Relaxed structures from a DFT study of an O vacancy near the interface of HfO2 on Ge(001)

They can include metastable forms and reference structures, such as a clean host or a free molecule. Learned potentials proposed many of the starting structures, and made any amorphous part.

A periodic cell (Ge88H4Hf37O85), relaxed in r2SCAN:
214
Lattice="11.3521 0 0 0 11.3521 0 -0.0988 -0.4446 27.7928" pbc="T T T"
Ge 0.239 2.714 0.154
Ge 11.022 8.894 0.399
Ge 2.65 0.18 0.498
Ge 8.174 5.557 0.53
Ge 5.877 7.992 0.497
Ge 8.735 0.137 0.672
Ge 5.132 3.319 0.69
Ge 3.296 5.063 0.705
Ge 9.819 7.099 1.662
Ge 7.084 9.875 1.69
Ge 4.188 1.443 1.909
Ge 1.391 4.084 1.892
Ge 1.286 10.011 1.88
Ge 10.178 1.589 1.966
Ge 4.213 6.958 1.96
Ge 6.951 4.166 2.072
Ge 11.303 5.667 3.129
Ge 2.758 8.506 3.216
Ge 8.473 8.487 3.229
Ge 5.644 11.274 3.177
Ge 8.527 2.8 3.338
Ge 11.337 0.007 3.433
Ge 2.761 2.748 3.419
Ge 5.642 5.665 3.482
Ge 1.352 7.046 4.632
Ge 7.077 1.314 4.664
Ge 9.915 4.297 4.702
Ge 4.217 9.901 4.668
Ge 9.876 9.878 4.721
Ge 4.2 4.184 4.792
Ge 7.091 7.119 4.771
Ge 1.402 1.37 4.872
Ge 8.46 -0.066 6.137
Ge 5.671 2.747 6.12
Ge 2.764 5.642 6.114
Ge 11.312 8.443 6.103
Ge 5.626 8.505 6.148
Ge 2.844 -0.072 6.196
Ge 11.302 2.842 6.172
Ge 8.501 5.679 6.165
Ge 7.073 4.196 7.535
Ge 4.188 7.048 7.538
Ge 1.38 9.837 7.549
Ge 4.277 1.359 7.595
Ge 9.871 1.376 7.554
Ge 1.394 4.242 7.588
Ge 9.926 7.064 7.6
Ge 7.065 9.894 7.586
Ge 11.306 -0.079 8.943
Ge 5.613 5.604 8.935
Ge 5.673 -0.062 9.024
Ge 2.835 2.799 8.977
Ge 8.486 2.808 8.99
Ge -0.024 5.632 9.015
Ge 2.769 8.426 8.993
Ge 8.505 8.496 9.009
Ge 1.386 1.34 10.324
Ge 7.05 7.025 10.325
Ge 7.096 1.376 10.419
Ge 4.225 4.222 10.443
Ge 9.946 4.186 10.425
Ge 4.209 9.844 10.371
Ge 1.348 7.048 10.474
Ge 9.933 9.902 10.481
Ge 2.781 -0.072 11.74
Ge 8.505 5.671 11.747
Ge 0.015 2.696 11.815
Ge 5.667 2.77 11.83
Ge 5.608 8.389 11.754
Ge 8.558 0.038 11.884
Ge 2.722 5.581 11.873
Ge -0.02 8.476 11.967
Ge 7.034 9.908 13.069
Ge 4.143 1.363 13.166
Ge 7.272 4.092 13.151
Ge 4.178 6.976 13.232
Ge 1.31 4.149 13.311
Ge 9.877 7.001 13.344
Ge 1.47 9.931 13.33
Ge 10.031 1.353 13.421
Ge 5.871 5.631 14.311
Ge 5.481 -0.191 14.436
Ge 10.801 5.104 14.549
Ge 8.17 8.352 14.539
Ge 9.114 3.291 14.632
Ge 3.162 8.725 14.628
Ge 2.61 2.543 14.683
O 6.749 7.207 14.717
Ge 0.252 0.076 14.896
O 4.374 9.974 15.244
O 1.469 1.334 15.529
H 6.294 0.475 15.565
O 5.815 5.184 16.028
H 11.251 5.376 15.971
O 3.522 2.827 16.133
O 2.56 8.437 16.229
O 8.721 2.993 16.345
O 7.984 8.784 16.256
O 10.877 10.766 16.324
O 2.973 5.608 16.372
O 8.441 5.9 16.699
Hf 6.559 7.086 16.866
O -0.021 7.891 17.043
O 4.923 8.016 17.221
O 4.291 0.5 17.318
Hf 1.81 6.882 17.441
O 8.057 0.483 17.488
O 5.771 2.996 17.509
Hf 7.486 4.152 17.501
O 2.052 10.627 17.544
Hf 3.967 4.383 17.556
Hf 3.985 9.766 17.57
Hf 2.399 1.295 17.689
Hf 6.17 1.058 17.924
O 0.239 5.631 17.956
Hf 0.225 9.695 18.036
O 2.18 3.313 18.118
Hf 8.152 9.797 18.141
Hf 9.805 6.699 18.229
O 6.088 10.238 18.179
O 5.831 5.582 18.381
Hf 9.71 1.54 18.51
O 7.593 7.677 18.533
O 0.48 1.189 18.567
O 9.844 10.879 18.813
O 2.789 5.663 18.913
O 1.863 8.318 18.9
O 9.842 8.599 18.89
O 8.034 2.701 19.016
O 10.454 3.455 19.003
O 8.321 5.228 19.001
Hf 0.896 4.254 19.314
O 3.941 9.868 19.586
O 2.869 1.106 19.732
O 5.747 0.937 19.831
O 4.228 3.745 19.857
Hf 6.77 6.407 19.946
O 7.75 10.136 20.113
O 0.544 10.186 20.073
O 10.229 6.097 20.221
Hf 9.064 3.993 20.506
O 5.945 8.129 20.509
Hf 0.988 0.837 20.636
O 10.079 1.342 20.602
Hf 5.755 10.206 20.571
O 1.259 2.85 20.85
Hf 2.408 9.077 20.76
Hf 4.425 2.056 20.851
Hf 3.397 5.412 20.87
Hf 9.595 10.341 20.927
O 1.248 5.417 21.047
O 3.335 7.336 21.347
O 7.832 5.397 21.361
O 5.359 5.766 21.497
O 9.552 8.54 21.917
O 10.462 3.861 21.965
Hf 11.001 6.72 21.967
O 4.172 9.518 22.041
O 2.019 10.828 21.971
O 8.088 2.986 22.131
O 5.463 0.289 22.192
O 0.901 8.316 22.177
O 8.375 0.094 22.296
O 10.895 -0.15 22.373
O 5.359 3.123 22.424
Hf 5.173 7.744 22.416
O 3.256 1.727 22.471
O 3.051 4.368 22.57
Hf 9.704 1.788 22.746
Hf 1.029 3.84 22.664
O 6.758 9.202 22.706
Hf 6.76 4.479 22.795
Hf 3.681 -0.162 23.254
O 0.395 2.005 23.433
O 9.567 6.409 23.387
O 6.795 6.687 23.396
Hf 0.589 9.881 23.475
O 0.66 5.675 23.556
Hf 8.394 8.18 23.645
Hf 6.863 -0.167 23.711
Hf 3.94 3.164 23.938
O 4.609 7.472 24.341
O 2.416 9.928 24.331
O 9.047 0.93 24.549
O 10.322 9.074 24.46
O 9.658 3.321 24.58
O 5.016 10.396 24.592
O 6.55 1.674 24.689
O 1.922 3.635 24.732
O 7.459 4.473 24.737
O 5.002 4.713 24.654
O 3.164 1.333 24.89
O 7.935 9.836 24.893
Hf 9.435 5.339 25.099
O 0.203 -0.069 25.162
Hf 1.284 1.673 25.265
Hf 6.108 6.319 25.312
Hf 1.506 5.743 25.455
O 8.152 6.952 25.484
Hf 8.111 2.482 25.59
Hf 3.698 8.906 25.551
Hf 9.647 10.648 25.592
O 2.179 7.562 25.655
O 11.065 5.679 26.206
O 5.241 7.841 26.646
O 2.728 5.02 26.884
H 0.196 8.078 26.856
O 8.435 0.647 26.957
O 8.632 4.105 26.98
H 5.517 2.511 27.059
O 3.362 10.022 27.196
O 1.561 1.039 27.418
O 6.677 6.065 27.596
O 9.804 9.841 27.578

A periodic cell (Ge88H4Hf37O85), relaxed in r2SCAN:
214
Lattice="11.3521 0 0 0 11.3521 0 -0.0988 -0.4446 27.7928" pbc="T T T"
Ge 2.681 0.186 0.391
Ge 5.964 7.972 0.49
Ge 11.027 8.924 0.464
Ge 8.277 5.566 0.635
Ge 8.838 0.26 0.726
Ge 5.108 3.348 0.724
Ge 3.246 5.062 0.795
Ge 7.112 9.95 1.647
Ge 1.124 4.123 1.746
Ge 9.825 7.171 1.776
Ge 4.15 1.439 1.879
Ge 10.301 1.854 1.874
Ge 4.224 6.99 1.935
Ge 1.306 10.094 1.87
Ge 6.951 4.162 2.096
Ge 5.627 -0.05 3.167
Ge 11.294 5.72 3.204
Ge 2.755 8.549 3.201
Ge 2.614 2.756 3.289
Ge 8.521 2.763 3.34
Ge 8.417 8.56 3.256
Ge 11.263 0.097 3.362
Ge 5.625 5.691 3.474
Ge 7.033 1.348 4.674
Ge 4.104 4.195 4.699
Ge 9.856 4.321 4.71
Ge 1.346 7.109 4.655
Ge 4.203 9.935 4.662
Ge 9.866 9.94 4.704
Ge 1.346 1.39 4.843
Ge 7.059 7.148 4.78
Ge 8.43 -0.034 6.133
Ge 5.587 2.772 6.081
Ge 2.74 5.665 6.097
Ge 11.286 8.499 6.101
Ge 2.813 -0.034 6.172
Ge 11.267 2.871 6.162
Ge 8.465 5.707 6.175
Ge 5.595 8.532 6.152
Ge 7.012 4.218 7.51
Ge 4.162 7.064 7.534
Ge 1.354 9.879 7.545
Ge 4.239 1.384 7.589
Ge 9.844 1.403 7.551
Ge 1.369 4.262 7.576
Ge 9.904 7.095 7.592
Ge 7.046 9.915 7.584
Ge 11.277 -0.05 8.945
Ge 5.582 5.622 8.936
Ge 5.648 -0.04 9.014
Ge 2.803 2.819 8.977
Ge 8.441 2.83 8.97
Ge 11.306 5.654 9.004
Ge 2.741 8.448 8.982
Ge 8.483 8.514 9.011
Ge 1.362 1.359 10.328
Ge 7.029 7.034 10.324
Ge 7.072 1.39 10.415
Ge 4.201 4.234 10.445
Ge 9.917 4.202 10.408
Ge 4.189 9.858 10.363
Ge 1.327 7.063 10.468
Ge 9.912 9.918 10.48
Ge 2.761 -0.061 11.738
Ge 8.483 5.675 11.747
Ge 5.589 8.399 11.75
Ge -0.013 2.711 11.811
Ge 5.649 2.78 11.833
Ge 8.535 0.05 11.884
Ge 2.702 5.593 11.872
Ge -0.04 8.486 11.963
Ge 7.019 9.91 13.07
Ge 4.128 1.366 13.169
Ge 7.263 4.088 13.162
Ge 4.168 6.975 13.232
Ge 1.294 4.156 13.312
Ge 9.862 7.003 13.335
Ge 1.459 9.931 13.328
Ge 10.017 1.357 13.422
Ge 5.857 5.622 14.321
Ge 5.463 -0.196 14.437
Ge 8.154 8.345 14.533
Ge 9.115 3.288 14.647
Ge 10.789 5.113 14.55
Ge 3.148 8.717 14.629
Ge 2.601 2.546 14.688
O 6.736 7.198 14.732
Ge 0.243 0.074 14.888
O 4.367 9.961 15.255
O 1.462 1.329 15.535
H 6.278 0.474 15.566
O 5.817 5.17 16.043
H 11.241 5.397 15.968
O 3.501 2.808 16.16
O 2.561 8.416 16.24
O 7.989 8.759 16.263
O 10.884 10.761 16.327
O 8.749 2.974 16.375
O 2.983 5.59 16.412
O 8.44 5.876 16.71
Hf 6.562 7.068 16.875
O -0.019 7.875 17.054
O 4.923 7.989 17.244
O 4.296 0.479 17.317
O 8.066 0.461 17.475
O 5.78 2.973 17.524
Hf 7.496 4.135 17.507
Hf 1.814 6.864 17.46
O 2.061 10.614 17.547
Hf 3.968 4.361 17.587
Hf 3.986 9.744 17.563
Hf 2.405 1.289 17.666
Hf 6.177 1.028 17.906
O 0.243 5.615 17.974
Hf 0.236 9.686 18.029
Hf 8.165 9.778 18.132
O 2.175 3.298 18.152
Hf 9.807 6.69 18.228
O 6.101 10.209 18.178
O 5.836 5.556 18.401
Hf 9.728 1.526 18.481
O 7.617 7.642 18.541
O 0.497 1.169 18.567
O 9.861 10.868 18.79
O 1.875 8.302 18.91
O 9.855 8.59 18.905
O 8.052 2.665 19.032
O 10.475 3.43 19.021
O 8.342 5.191 19.015
O 2.771 5.641 18.961
Hf 0.904 4.256 19.347
O 3.959 9.848 19.585
O 2.889 1.091 19.721
O 5.773 0.904 19.818
O 4.236 3.735 19.87
Hf 6.787 6.368 19.955
O 7.775 10.114 20.106
O 0.553 10.171 20.076
O 10.246 6.092 20.219
Hf 9.059 3.923 20.515
O 5.975 8.096 20.517
Hf 1.021 0.821 20.623
O 10.099 1.312 20.593
Hf 5.78 10.172 20.556
Hf 4.45 2.027 20.823
Hf 2.438 9.053 20.763
O 1.292 2.84 20.872
Hf 3.416 5.386 20.913
Hf 9.637 10.321 20.895
O 1.247 5.41 21.13
O 7.816 5.312 21.363
O 3.362 7.314 21.352
O 5.374 5.743 21.532
Hf 11.03 6.707 21.933
O 9.606 8.533 21.9
O 10.476 3.789 21.966
O 4.21 9.486 22.038
O 2.056 10.805 21.969
O 5.499 0.261 22.187
O 8.116 2.938 22.196
O 0.947 8.279 22.195
O 8.414 0.047 22.289
O 10.931 -0.176 22.362
O 3.291 1.717 22.447
O 5.386 3.109 22.387
Hf 5.208 7.714 22.432
O 3.043 4.394 22.648
Hf 9.774 1.733 22.735
Hf 1.031 3.776 22.705
O 6.8 9.176 22.703
Hf 6.789 4.428 22.846
Hf 3.721 -0.188 23.245
O 9.52 6.371 23.243
O 6.861 6.668 23.41
O 0.435 1.966 23.452
Hf 0.626 9.865 23.48
Hf 8.442 8.179 23.616
Hf 6.913 -0.201 23.687
O 0.459 5.555 23.719
Hf 3.997 3.115 23.921
O 4.657 7.394 24.346
O 2.459 9.904 24.341
O 9.086 0.891 24.532
O 10.36 9.03 24.456
O 9.734 3.286 24.61
O 5.16 4.653 24.595
O 5.058 10.337 24.578
O 6.602 1.664 24.669
O 3.286 1.294 24.844
O 2.011 3.578 24.769
O 7.612 4.474 24.836
Hf 9.571 5.322 24.922
O 7.975 9.814 24.891
O 0.228 -0.116 25.146
Hf 6.228 6.285 25.325
Hf 1.407 1.572 25.35
O 8.325 6.91 25.442
Hf 1.655 5.653 25.457
Hf 3.771 8.87 25.539
Hf 8.172 2.385 25.589
O 2.228 7.484 25.589
Hf 9.689 10.606 25.612
O 11.187 5.255 26.365
O 5.345 7.788 26.618
O 8.491 0.682 26.933
O 2.787 5 26.916
H 0.122 7.994 26.913
H 5.478 2.593 27.07
O 1.731 0.991 27.242
Ge 10.993 3.516 27.202
O 9.025 3.985 27.19
O 3.424 9.903 27.21
O 6.823 6.026 27.559
O 9.838 9.876 27.598

A periodic cell (Ge88H4Hf37O85), relaxed in r2SCAN:
214
Lattice="11.3521 0 0 0 11.3521 0 -0.0988 -0.4446 27.7928" pbc="T T T"
O 1.616 1.286 0.023
Ge 0.161 2.638 0.184
Ge 11.023 8.784 0.439
Ge 8.165 5.481 0.528
Ge 5.87 7.903 0.555
Ge 8.765 0.066 0.742
Ge 5.111 3.253 0.678
Ge 3.241 4.994 0.682
Ge 2.674 0.019 0.893
Ge 9.816 7.004 1.703
Ge 7.105 9.799 1.726
Ge 1.366 3.99 1.917
Ge 4.295 1.4 2.033
Ge 4.203 6.84 1.995
Ge 1.256 9.789 2.043
Ge 10.191 1.53 2.054
Ge 6.947 4.077 2.078
Ge 11.319 5.59 3.169
Ge 2.793 8.362 3.334
Ge 8.482 8.411 3.264
Ge 5.71 11.189 3.267
Ge 8.518 2.726 3.387
Ge 2.771 2.7 3.462
Ge 5.659 5.58 3.506
Ge 11.338 11.282 3.507
Ge 7.099 1.258 4.742
Ge 9.914 4.238 4.734
Ge 1.346 6.944 4.711
Ge 4.236 9.837 4.724
Ge 4.213 4.123 4.832
Ge 7.097 7.05 4.799
Ge 9.875 9.8 4.771
Ge 1.423 1.309 4.913
Ge 11.32 8.383 6.149
Ge 5.676 2.694 6.165
Ge 11.315 2.79 6.199
Ge 2.779 5.567 6.168
Ge 8.514 5.63 6.199
Ge 5.649 8.445 6.188
Ge 2.865 11.231 6.241
Ge 8.485 11.229 6.19
Ge 4.29 1.318 7.64
Ge 9.89 1.333 7.586
Ge 1.4 4.187 7.631
Ge 7.078 4.157 7.561
Ge 4.198 7 7.566
Ge 9.928 7.021 7.64
Ge 1.388 9.794 7.575
Ge 7.079 9.846 7.627
Ge -0.028 -0.113 8.966
Ge 2.848 2.762 9.016
Ge 8.499 2.778 9.001
Ge -0.012 5.601 9.045
Ge 5.629 5.574 8.961
Ge 2.783 8.389 9.007
Ge 5.699 -0.093 9.057
Ge 8.52 8.46 9.051
Ge 1.393 1.31 10.343
Ge 7.123 1.36 10.442
Ge 9.941 4.164 10.435
Ge 7.053 6.999 10.359
Ge 4.221 9.812 10.372
Ge 4.239 4.206 10.465
Ge 1.359 7.034 10.493
Ge 9.949 9.883 10.506
Ge 2.8 -0.103 11.73
Ge 0.016 2.688 11.803
Ge 5.688 2.758 11.841
Ge 8.512 5.648 11.772
Ge 5.614 8.382 11.77
Ge 8.594 0.037 11.91
Ge 2.731 5.573 11.885
Ge 0 8.474 11.991
Ge 4.143 1.352 13.129
Ge 7.043 9.921 13.068
Ge 7.275 4.08 13.187
Ge 4.169 6.986 13.246
Ge 1.308 4.134 13.283
Ge 9.889 6.999 13.347
Ge 1.489 9.952 13.346
Ge 10.076 1.367 13.445
Ge 5.866 5.651 14.296
Ge 5.496 -0.156 14.422
Ge 10.825 5.107 14.535
Ge 8.186 8.369 14.525
Ge 2.668 2.589 14.626
Ge 9.144 3.299 14.647
Ge 3.178 8.752 14.636
O 6.757 7.234 14.69
Ge 0.355 0.161 14.927
O 4.378 10.023 15.235
H 6.294 0.513 15.557
O 1.598 1.393 15.579
O 3.822 3.202 15.734
O 5.792 5.271 16.022
H 11.274 5.379 15.958
O 2.552 8.537 16.243
O 8.001 8.838 16.237
O 2.944 5.772 16.258
O 10.936 10.859 16.329
O 8.791 3.021 16.372
O 8.433 5.948 16.659
Hf 6.568 7.139 16.84
O 11.265 7.995 17.045
O 4.947 8.103 17.183
O 4.251 0.604 17.324
O 5.814 3.063 17.439
Hf 4.008 4.488 17.353
Hf 1.773 6.959 17.396
O 8.003 0.549 17.488
Hf 7.521 4.196 17.481
Hf 3.999 9.842 17.538
O 2.045 10.621 17.609
Hf 6.13 1.156 17.943
Hf 2.313 1.258 17.899
O 2.256 3.321 17.852
O 0.214 5.684 17.856
Hf 0.194 9.779 18.072
Hf 8.122 9.874 18.12
Hf 9.798 6.808 18.187
O 6.055 10.316 18.207
O 5.841 5.658 18.349
Hf 9.684 1.602 18.522
O 7.612 7.744 18.5
O 0.427 1.263 18.599
O 2.793 5.685 18.762
O 9.82 10.934 18.751
O 1.756 8.327 18.94
O 8.035 2.772 19.014
O 10.474 3.517 18.974
O 8.323 5.292 18.969
O 9.828 8.691 18.985
Hf 0.978 4.267 19.128
O 3.914 9.869 19.566
O 4.232 3.774 19.72
O 5.681 1.023 19.851
O 2.818 1.089 19.855
Hf 6.795 6.454 19.911
O 10.216 6.22 20.097
O 7.738 10.194 20.1
O 0.493 10.291 20.128
Hf 9.148 4.128 20.472
O 5.959 8.181 20.492
Hf 5.729 10.252 20.518
O 10.046 1.332 20.622
O 1.317 2.958 20.657
Hf 3.411 5.457 20.724
Hf 2.361 9.096 20.747
Hf 4.369 2.18 20.846
Hf 0.887 0.954 20.905
O 1.309 5.475 20.866
Hf 9.627 10.231 20.866
O 7.851 5.466 21.34
O 3.352 7.367 21.29
O 5.38 5.787 21.426
O 10.541 4.403 21.898
Hf 10.965 6.625 21.91
O 9.503 8.467 21.91
O 4.145 9.515 22.039
O 8.212 3.058 22.072
O 1.972 10.799 22.084
O 5.492 0.244 22.211
O 0.888 8.299 22.156
O 8.336 0.042 22.327
O 3.127 4.281 22.316
O 10.788 -0.335 22.435
O 5.4 3.104 22.424
Hf 5.186 7.727 22.363
O 3.227 1.709 22.479
Hf 1.068 3.904 22.514
O 0.291 1.984 22.729
Hf 6.794 4.461 22.741
Hf 9.622 1.678 22.756
O 6.754 9.128 22.754
Hf 3.722 -0.155 23.181
O 0.811 5.793 23.438
O 9.582 6.378 23.428
O 6.774 6.618 23.403
Hf 0.546 9.774 23.47
Hf 6.875 -0.263 23.717
Hf 8.397 8.107 23.661
Hf 3.833 3.189 23.932
O 4.631 7.447 24.323
O 9.611 3.233 24.483
O 1.982 3.777 24.498
O 10.296 8.991 24.492
O 2.385 10.094 24.507
O 9.114 0.825 24.609
O 4.967 10.318 24.608
O 6.627 1.561 24.707
O 7.416 4.407 24.718
O 4.933 4.701 24.697
O 3.341 1.345 24.948
O 7.91 9.747 24.946
Hf 9.407 5.258 25.074
O 0.199 -0.192 25.277
Hf 1.53 5.688 25.339
Hf 6.103 6.229 25.306
O 8.135 6.862 25.506
Hf 3.778 8.788 25.521
Hf 8.15 2.387 25.598
O 2.198 7.579 25.551
Hf 9.611 10.546 25.65
Hf 2.018 0.272 25.873
O 11.083 5.584 26.088
O 5.173 7.814 26.723
O 2.707 5.043 26.885
H 0.243 7.994 26.908
O 8.442 0.545 27.015
O 8.627 4.04 26.97
H 5.518 2.375 27.076
O 3.072 10.269 27.056
O 6.659 6.003 27.609
O 9.834 9.752 27.648

A periodic cell (Ge88H4Hf37O85, charge -1, net moment 1 μB), relaxed in r2SCAN:
214
Lattice="11.3521 0 0 0 11.3521 0 -0.0988 -0.4446 27.7928" pbc="T T T"
Ge 0.281 2.441 0.106
Ge 11.012 8.845 0.408
Ge 3.291 4.91 0.495
Ge 5.761 7.993 0.544
Ge 2.599 0.005 0.642
Ge 5.119 3.188 0.639
Ge 8.02 5.55 0.622
Ge 8.755 0.076 0.662
Ge 9.768 7.066 1.66
Ge 7.055 9.847 1.682
Ge 1.364 4.007 1.762
Ge 4.167 1.361 1.921
Ge 4.085 6.842 1.88
Ge 10.156 1.548 1.983
Ge 1.224 9.891 1.992
Ge 6.851 4.078 2.109
Ge 11.3 5.609 3.064
Ge 2.72 8.393 3.238
Ge 8.45 8.468 3.231
Ge 5.646 11.242 3.196
Ge 8.493 2.754 3.34
Ge 2.742 2.737 3.371
Ge 11.289 -0.033 3.47
Ge 5.553 5.629 3.458
Ge 1.318 6.968 4.646
Ge 4.199 9.843 4.644
Ge 7.062 1.283 4.69
Ge 9.906 4.266 4.665
Ge 7.045 7.085 4.738
Ge 1.391 1.359 4.849
Ge 4.157 4.152 4.801
Ge 9.84 9.847 4.755
Ge 5.668 2.745 6.12
Ge 2.75 5.615 6.139
Ge 8.505 5.674 6.126
Ge 11.317 8.425 6.099
Ge 5.628 8.499 6.139
Ge 2.857 -0.075 6.159
Ge 8.454 -0.073 6.167
Ge 11.309 2.841 6.158
Ge 7.087 4.205 7.525
Ge 4.194 7.052 7.533
Ge 1.402 9.844 7.532
Ge 4.28 1.353 7.586
Ge 9.892 1.378 7.554
Ge 1.387 4.228 7.609
Ge 9.927 7.06 7.584
Ge 7.058 9.887 7.602
Ge 0.002 -0.051 8.935
Ge 5.656 5.648 8.925
Ge 5.691 -0.036 9.026
Ge 2.877 2.824 8.972
Ge 8.524 2.835 8.981
Ge 0.004 5.672 9.014
Ge 2.81 8.461 8.995
Ge 8.556 8.524 8.995
Ge 1.442 1.367 10.323
Ge 7.103 7.072 10.32
Ge 7.133 1.404 10.41
Ge 9.981 4.232 10.418
Ge 4.267 4.273 10.43
Ge 4.246 9.882 10.398
Ge 1.388 7.092 10.479
Ge 9.995 9.923 10.476
Ge 8.558 5.729 11.746
Ge 2.825 -0.027 11.775
Ge 0.109 2.788 11.779
Ge 5.731 2.843 11.801
Ge 5.715 8.474 11.763
Ge 8.633 0.081 11.853
Ge 2.815 5.681 11.874
Ge 0.067 8.546 11.992
Ge 4.229 1.441 13.138
Ge 7.125 10.007 13.123
Ge 7.312 4.162 13.157
Ge 4.264 7.109 13.239
Ge 10.093 1.459 13.336
Ge 1.406 4.238 13.3
Ge 9.939 7.061 13.332
Ge 1.546 9.996 13.423
Ge 5.929 5.719 14.327
Ge 5.631 0.005 14.465
Ge 10.874 5.163 14.525
Ge 9.178 3.35 14.593
Ge 8.264 8.42 14.58
Ge 2.73 2.642 14.665
Ge 3.403 8.945 14.656
Ge 0.324 0.285 14.825
O 6.847 7.263 14.798
O 4.554 10.199 15.32
O 1.559 1.481 15.51
H 6.399 0.742 15.575
H -0.026 5.475 15.938
O 5.894 5.218 16.052
O 3.644 2.837 16.152
O 10.875 -0.197 16.31
O 8.784 2.963 16.306
O 3.103 5.691 16.344
O 3.051 8.463 16.267
O 8.171 8.767 16.344
O 8.518 5.853 16.714
O 0.496 8.328 16.782
Hf 6.682 7.088 16.928
O 5.301 8.3 17.346
Hf 7.524 4.105 17.445
Hf 2.031 7.089 17.381
O 2.222 10.753 17.374
O 8.134 0.44 17.467
Hf 4.033 4.448 17.541
O 4.464 0.574 17.618
O 5.804 3.041 17.57
Hf 2.552 1.393 17.675
Hf 0.401 9.985 17.809
O 0.31 5.954 17.874
Hf 4.103 9.81 17.856
O 2.192 3.389 18.041
Hf 6.359 1.169 18.189
Hf 8.255 9.822 18.179
Hf 9.802 1.531 18.33
Hf 9.731 6.551 18.277
O 5.814 5.687 18.42
O 0.553 1.17 18.522
O 7.777 7.629 18.625
O 6.326 10.353 18.569
O 10.464 3.565 18.766
O 2.534 8.488 18.781
O 10.148 8.477 18.798
O 9.979 10.849 18.778
O 8.041 2.598 18.871
O 2.837 5.677 18.874
O 8.257 5.13 19.03
Hf 0.905 4.436 19.145
O 2.825 1.134 19.773
O 4.232 3.665 19.935
O 4.182 10.076 19.906
O 0.784 10.169 19.913
Hf 6.786 6.412 20.033
O 5.966 1.041 20.115
O 10.239 5.969 20.137
O 8.186 9.935 20.253
O 10.009 1.631 20.443
Hf 9.178 3.946 20.485
Hf 0.959 0.952 20.612
O 1.138 2.965 20.624
O 6.027 8.172 20.613
Hf 10.15 9.472 20.627
Hf 3.425 5.376 20.845
Hf 2.579 9.165 20.774
Hf 6.215 10.294 20.808
Hf 4.377 1.975 20.975
O 1.297 5.441 20.957
O 3.348 7.329 21.231
O 7.856 5.324 21.393
O 5.363 5.749 21.514
O 9.313 8.059 21.865
O 0.542 8.384 21.903
O 8.138 2.927 22.029
O 10.482 4.36 22.01
Hf 10.852 6.475 22.041
O 1.791 10.899 22.075
O 10.491 10.857 22.1
O 7.656 0.105 22.281
O 5.114 0.218 22.35
Hf 9.224 1.24 22.305
O 2.943 1.843 22.444
Hf 5.054 7.743 22.449
O 3.866 9.378 22.391
Hf 1.051 3.843 22.459
O 5.319 3.016 22.551
O 3.034 4.466 22.614
O 0.034 1.939 22.846
Hf 6.745 4.411 22.82
O 6.612 9.161 22.802
Hf 3.402 -0.073 23.436
Hf 0.484 9.839 23.408
O 0.801 5.739 23.509
O 6.745 6.623 23.467
O 9.584 6.362 23.655
Hf 8.317 8.074 23.7
Hf 6.465 -0.294 23.946
Hf 3.828 3.148 24.02
O 4.495 7.376 24.383
O 10.217 9.025 24.405
O 2.201 9.826 24.422
O 9.306 1.079 24.456
O 1.588 3.389 24.539
O 7.774 4.158 24.542
O 5.192 4.613 24.684
O 3.609 1.391 24.84
Hf 0.122 1.991 24.825
O 4.797 10.292 24.753
O 6.689 1.493 24.862
O 7.882 9.866 24.889
O 0.096 -0.062 24.957
O 10.089 3.344 25.154
Hf 9.358 5.357 25.355
Hf 1.447 5.655 25.419
Hf 5.959 6.337 25.371
Hf 8.194 2.42 25.643
O 8.013 6.924 25.59
Hf 3.535 8.826 25.624
Hf 9.606 10.61 25.563
O 2.095 7.425 25.789
O 11.073 5.705 26.295
O 2.851 4.71 26.575
O 5.146 7.836 26.672
O 8.503 0.606 26.916
H 0.232 8.048 26.883
H 5.576 2.362 27.045
O 8.431 4.128 27.018
O 3.28 9.828 27.319
O 9.808 9.793 27.521
O 1.416 0.691 27.59
O 6.544 6.05 27.651
